According to WC, the (101) surface of MnFe (P4/mmm) (9.9 Å film) (remark: doubtful) has a D(E) averaged from about 0.2 eV below to about 0.2 eV above EF of 1.670 states/eV per atom. At the PBE level, a (11-20) slab of 1H-AlCaSi (film thickness 4.2 Å) shows a D(E) averaged from about 0.2 eV below to about 0.2 eV above EF of 1.136 states/eV per atom. At the LDA level, a (100) slab of C38-type AlMnGe (film thickness 3.8 Å) shows a D(E) averaged from about 0.2 eV below to about 0.2 eV above EF of 0.888 states/eV per atom, a spin polarization ratio near the Fermi energy of -51.71 % and a maximum local spin moment of 3.386 μB. At the PBEsol level, Al4Ni3Pt (P4/mmm) shows a D(E) averaged from about 0.2 eV below to about 0.2 eV above EF of 0.412 states/eV per atom. According to LDA, GeGa2Te4 (R3m) (remark: doubtful: the k-mesh, or the interpolation on it, may be too coarse) has a D(E) averaged from about 0.2 eV below to about 0.2 eV above EF of 0.251 states/eV per atom. At the PBEsol level, ZrAlC2 (P4/mmm) shows a D(E) averaged from about 0.2 eV below to about 0.2 eV above EF of 0.597 states/eV per atom and a mean Fermi speed of 4.509 10⁵ m/s. According to PBE, a (001) slab of Mo5W2 (C2/m) (film thickness 15.7 Å) has a D(E) averaged from about 0.2 eV below to about 0.2 eV above EF of 0.721 states/eV per atom. At the LDA level, PtTaAs2Br2 (Pm) shows a D(E) averaged from about 0.2 eV below to about 0.2 eV above EF of 0.367 states/eV per atom. According to r²SCAN, ordered PdSi0.5Ge0.5 (Pmc2_1) has a D(E) averaged from about 0.2 eV below to about 0.2 eV above EF of 0.231 states/eV per atom. At the LDA level, L10 NiFe (P4/mmm) shows a D(E) averaged from about 0.2 eV below to about 0.2 eV above EF of 0.719 states/eV per atom, a mean Fermi speed of 4.047 10⁵ m/s, a spin polarization ratio near the Fermi energy of -21.56 % and a maximum local spin moment of 2.434 μB. Experiment gives Fe0.5Ni0.5 (alloy, Fm-3m) an ordered moment of 2.54 μB (single crystal, for Fe, 300 K, disordered, neutron scattering). According to r2SCAN+rVV10, PbHgBa (C2/m) (remark: doubtful) has a D(E) averaged from about 0.2 eV below to about 0.2 eV above EF of 0.183 states/eV per atom. According to r²SCAN, the (010) surface of HfNbO4 (Pmmn) (3.6 Å film) has a D(E) averaged from about 0.2 eV below to about 0.2 eV above EF of 0.186 states/eV per atom. According to LDA, zinc blende NbN has a D(E) averaged from about 0.2 eV below to about 0.2 eV above EF of 0.683 states/eV per atom and a mean Fermi speed of 3.819 10⁵ m/s. At the vdW-DF-cx level, a (010)-oriented slab of PtCoSi2 (around 12 Å in thickness, indices relative to the ordered structure's axes) shows a D(E) averaged from about 0.2 eV below to about 0.2 eV above EF of 0.310 states/eV per atom. At the PBE level, a (001) slab of bcc Fe (film thickness 18.4 Å) shows a D(E) averaged from about 0.2 eV below to about 0.2 eV above EF of 1.065 states/eV per atom, a spin polarization ratio near the Fermi energy of 6.55 % and a maximum local spin moment of 2.942 μB. According to PBEsol, Ni2CoFe (P4mm) has a D(E) averaged from about 0.2 eV below to about 0.2 eV above EF of 1.006 states/eV per atom, a mean Fermi speed of 2.794 10⁵ m/s, a spin polarization ratio near the Fermi energy of -62.10 % and a maximum local spin moment of 2.519 μB. According to PBEsol, CuCdS2 (P3m1) has a D(E) averaged from about 0.2 eV below to about 0.2 eV above EF of 0.534 states/eV per atom and a mean Fermi speed of 3.649 10⁵ m/s. At the PBEsol level, a (11-20) slab of WVZrC2 (R3m) (film thickness 9.3 Å) shows a D(E) averaged from about 0.2 eV below to about 0.2 eV above EF of 0.671 states/eV per atom. According to WC, a (111) slab of NiSi2 (Fm-3m) (film thickness 15.7 Å) has a D(E) averaged from about 0.2 eV below to about 0.2 eV above EF of 0.334 states/eV per atom. At the vdW-DF level, the (11-20) surface of Li4MgHg2Ge (R3m) (11.4 Å film) shows a D(E) averaged from about 0.2 eV below to about 0.2 eV above EF of 0.262 states/eV per atom. At the LDA level, Al2PtRh (P4/mmm) shows a D(E) averaged from about 0.2 eV below to about 0.2 eV above EF of 0.395 states/eV per atom and a mean Fermi speed of 6.208 10⁵ m/s. According to rSCAN, the (100) surface of Hf4AgIn (C2/m) (5.8 Å film) has a D(E) averaged from about 0.2 eV below to about 0.2 eV above EF of 2.309 states/eV per atom. According to rev-vdW-DF2, a (10-10) slab of hexagonal close-packed Tc (film thickness 11.8 Å) has a D(E) averaged from about 0.2 eV below to about 0.2 eV above EF of 0.944 states/eV per atom. At the AM05 level, LuNi2B2C (I4/mmm) shows a D(E) averaged from about 0.2 eV below to about 0.2 eV above EF of 0.488 states/eV per atom. According to rev-vdW-DF2, a (001) slab of S-Al2CuMg (film thickness 10.6 Å) has a D(E) averaged from about 0.2 eV below to about 0.2 eV above EF of 0.453 states/eV per atom. According to PBE, the (100) surface of LuOs2Si2 (I4/mmm) (8.2 Å film) has a D(E) averaged from about 0.2 eV below to about 0.2 eV above EF of 0.843 states/eV per atom. According to r²SCAN, a (100) slab of Mo2Nb (Fmmm) (film thickness 7.9 Å) has a D(E) averaged from about 0.2 eV below to about 0.2 eV above EF of 0.941 states/eV per atom. According to PBE, CuPt3 (Pmmm) has a D(E) averaged from about 0.2 eV below to about 0.2 eV above EF of 1.389 states/eV per atom. At the optB88-vdW level, a (110) slab of NiFeS4 (P2/m) (film thickness 10.8 Å) (remark: doubtful) shows a D(E) averaged from about 0.2 eV below to about 0.2 eV above EF of 0.522 states/eV per atom. At the LDA level, a (100) slab of NiRhAs (P4/nmm) (film thickness 8.9 Å) shows a D(E) averaged from about 0.2 eV below to about 0.2 eV above EF of 0.563 states/eV per atom. According to PBE+D3(BJ), a two-dimensional crystal of 4H-NbSe2 (layer number N = 1) has a D(E) averaged from about 0.2 eV below to about 0.2 eV above EF of 0.884 states/eV per atom. At the LDA level, a (101) slab of Co2B (I4/mcm) (film thickness 6.4 Å) shows a D(E) averaged from about 0.2 eV below to about 0.2 eV above EF of 1.306 states/eV per atom, a spin polarization ratio near the Fermi energy of -57.38 % and a maximum local spin moment of 1.118 μB.